First-principles data

Crystal; Space group; Case; Theory; Result
Ca2AlTaO6; Fm-3m; -; DFT (PBEsol); "G_Hill 109.5 GPa; Young's modulus E in the Hill approximation 275.1 GPa; single-crystal elastic constant C11 346.9 GPa; single-crystal elastic constant C12 108.3 GPa; single-crystal elastic constant C44 103.5 GPa"
SiTe8V4; F-43m; -; PET-OMat-S (machine-learned potential); cell volume per atom 25.5 Å3/atom
F6NO2Ru; Cmmm; at 3 GPa; HSE06+D3(BJ); cell volume per atom 11.9 Å3/atom
HfSn2SSe5; P3m1; -; HSE06 hybrid DFT; theoretical band gap E_g 1.03 eV
Al4CdO7; C2/c; -; HSE06 hybrid DFT; cell volume per atom 12.2 Å3/atom
BaTe2Y; P4/mmm; -; MACE-MPA-0 (machine-learned potential); cell volume per atom 36.3 Å3/atom
BeCdMg2Te4; Cm; -; r²SCAN-L; energy relative to the composition-weighted average of BeCd3Te4 and BeMg3Te4 in their Cm forms 2.896 meV atom⁻¹
Mo2NiRu3; P-6m2; +4.5% [11-20]/[1-100] shear strain; HISS; theoretical band gap E_g 0.00 eV
LiCdPTe4; I-4; -1.6% uniaxial strain along [110]; PET-OMat-S (machine-learned potential); lowest zone-center optical phonon frequency (negative if imaginary) 14.73 cm^-1
Ca2Ge2La4NO; I4/mmm; -; DFT-LDA; density of electronic states g(E) within roughly 0.2 eV on either side of the Fermi level 0.668 states/eV per atom
Mo2Nb4W3; P-3m1; -; HSE06 hybrid DFT; heat of formation -0.10 eV/atom
InGeTe2; R-3m; +3% biaxial strain in the (0001) plane; DFT (PBEsol); strain along the (0001) plane normal -3.786 %
Ag3Au2Zn; P4/mmm; on the lattice of Mg3Au2Zn; r2SCAN meta-GGA; "mean nearest-neighbor separation 2.812 angstrom; mean Ag-site bond distance (CN = 14) 3.019 angstrom"
HfAuCuIn; F-43m; on the lattice of HfPdCuIn; r2SCAN meta-GGA; electron-phonon resistivity at 300 K 19.3 micro-ohm cm
Al3InN4; P3m1; at 8 GPa; GW (G0W0@r²SCAN); theoretical band gap E_g 2.98 eV
delafossite PdCoO2; R-3m; +2.4% biaxial strain in the (0001) plane; HSE06 hybrid DFT; lowest zone-center optical phonon frequency (negative if imaginary) 171.0 cm^-1